Calculated properties

HSE12s predicts that Sc2RuCo (110) [No. 225] (film 6.6 angstroms in thickness) (remark: doubtful: it includes the strain energy of another functional's geometry) has an E_surf of 2.23 J/m2. DFT-r2SCAN gives Ba2Zn (110) [No. 139] (film 14.3 angstroms in thickness) a N(E) within ~0.2 eV of E_F of 1.046 states/eV per atom. DFT-PBEsol gives GaAl3As4 [No. 156] a calculated max. energy gap near E_F of 1.050 eV and a calculated HOMO-LUMO energy gap ΔE_HL of 1.050 eV. As measured, Ga0.25Al0.75As (alloy, F-43m) has a band gap of 2.0 eV (300 K, indirect, Schottky barrier photoresponse). DFT-PBEsol predicts that Ag3Cu (110) [No. 123] (film 8.0 angstroms in thickness) (remark: doubtful) has a N(E) within ~0.2 eV of E_F of 0.362 states/eV per atom. r2SCAN+SOC gives a neutral vacant antimony site (VSb) (next to 3 Sn) in BaGaSnSb3 [No. 11] (periodic cell with 24 atoms) a N(E) within ~0.4 eV of E_F of 0.264 states/eV per atom. MACE-MPA-0 (machine-learned potential) gives Pd4Cd4Ag [No. 44] a volume of 17.8 A^3/atom. DFT-r2SCAN gives a (110) film of FeSi2 (about 8 Å thick, with Co for the outermost Fe) a N(E) within ~0.2 eV of E_F of 0.727 states/eV per atom. N12 predicts that neutral interstitial carbon (C(i)) in Y5Ge3 [No. 69] (Y-rich case, periodic cell with 32 atoms) (remark: doubtful: it includes the strain energy of another functional's geometry) has a defect formation energy of 0.70 eV. DFT-HSE06 predicts that monoclinic Lu2O3 (100) [No. 12] (film 11.2 angstroms in thickness) has a calculated E_gap of 4.71 eV. In the lab, bulk Lu2O3 (cubic, Ia-3) shows a band gap of 5.8 eV. DFT-HSE06 predicts that SrPtO3 [R-3] has a unit cell dimension a of 5.502 angstrom, a unit-cell parameter c of 15.94 angstrom, a density of 7.887 g/cm^3, a mean nearest-neighbour (NN) spacing of 2.083 angstrom and a shortest interatomic distance of 2.020 angstrom. WC predicts that PtNiZn3 (001) [No. 15] (film 8.6 angstroms in thickness) (remark: doubtful: it includes the strain energy of another functional's geometry) has an E_surf of 1.39 J/m2. PET-OMat-S (machine-learned potential) gives barium on the rubidium site (BaRb) (site 1 of 2) in Rb2InBiBr6 [No. 146] (substituted fraction x = 1/6) a substitution energy of -0.99 eV. DFT-HSE06 gives boron on the carbon site (BC) in HgFeC4N4S4 [No. 82] (B doping level: 25%) a calculated max. energy gap near E_F of 2.348 eV, a calculated HOMO-LUMO energy gap ΔE_HL of 2.348 eV, a total spin moment per cell of 5 Bohr magnetons and a largest local spin magnetic moment μ_spin of 4.022 Bohr magnetons. DFT (LDA) gives a (111) film of Cs2MnBr6 (about 12 Å thick (on the ordered crystal's own axes)) a largest local spin magnetic moment μ_spin of 2.848 Bohr magnetons. DFT-r2SCAN gives bromine on the oxygen site (BrO) (3-fold site) in HfNb3O6 [No. 148] (substituted fraction x = 1/24) a substitution energy of 4.89 eV. r2SCAN+rVV10+SOC predicts that P substituting for Sb in AgSbS2 [Pnma] (1 in 8) has a substitution energy of 0.48 eV. DFT-r2SCAN gives SrZrO3 (010) [No. 15] (film 10.0 angstroms in thickness) a calculated E_gap of 3.41 eV. MACE-MPA-0 (machine-learned potential) gives Ca2RuAlO6 [No. 225] (remark: not the ground state) a B_0 of 166 GPa. DFT-PBEsol gives neutral interstitial nitrogen (N(i)) in BaTa5O8 [No. 83] (periodic cell with 28 atoms) a N(E) within ~0.4 eV of E_F of 0.238 states/eV per atom. DFT-PBEsol gives the (100) surface of SmRu2Ge2 [I4/mmm] (4.2 Å film) (remark: doubtful) a mean nearest-neighbour (NN) spacing of 2.557 angstrom, a distance between the top and bottom atomic planes of the slab of 2.817 angstrom and a shortest interatomic distance of 2.490 angstrom. DFT-r2SCAN predicts that neutral interstitial oxygen (O(i)) in Pt2Ge [No. 139] (Ge-rich case, periodic cell with 24 atoms) has a defect formation energy of 0.89 eV. rVV10 gives TaMo3Se4Te4 [No. 1] (remark: doubtful: it relaxed to a cell whose proportions differ from the given one's by over 8%) a N(E) within ~0.4 eV of E_F of 0.378 states/eV per atom. r2SCAN+SOC predicts that MoNiSi [Pnma] has a N(E) within ~0.4 eV of E_F of 0.670 states/eV per atom. DFT-r2SCAN gives MoPt6Ni5 (001) [No. 71] (film 17.1 angstroms in thickness) (remark: doubtful) an E_surf of 2.20 J/m2. DFT-PBEsol predicts that Ta2O5 [No. 59] has a unit cell dimension a of 3.838 angstrom, a cell parameter along the b axis of 12.99 angstrom and a unit-cell parameter c of 3.869 angstrom. rev-vdW-DF2 gives Sc2Ir3Ga (10-10) [No. 164] (film 7.6 angstroms in thickness) a N(E) within ~0.2 eV of E_F of 0.593 states/eV per atom. DFT-r2SCAN predicts that the (010) surface of CuCdAlS3 [Cm] (3.8 Å film) has a calculated E_g (direct) of 2.084 eV. PET-OMat-S (machine-learned potential) gives Y2Ag2Sn [No. 127] a minimum optical phonon frequency ω_min at the Γ point (imaginary modes negative) of 46.66 cm^-1. evGW@r2SCAN gives Ba3SrHf2Se8 [No. 6] a calculated E_gap of 3.52 eV. BEEF-vdW gives Cd3Zn2Te5 (010) [No. 8] (film 4.5 angstroms in thickness) an ionisation energy of 5.61 eV. PBEsol+D3(BJ) gives a neutral Al-on-As antisite (site 5 of 5) in GaAl5PAs5 [Pmm2] (24-atom cell) (remark: doubtful: the moment doesn't fit the electron count, so bands are partly filled on this k-mesh) a total spin moment per cell of 0.993 Bohr magnetons and a largest local spin magnetic moment μ_spin of 0.085 Bohr magnetons. optB88-vdW gives a neutral vacant selenium site (VSe) (site 3 of 3) in WMoSSe3 [No. 187] (36-atom cell, μ_i = μ_i(pure element)) (remark: doubtful: it includes the strain energy of another functional's geometry) a defect formation energy of 2.54 eV.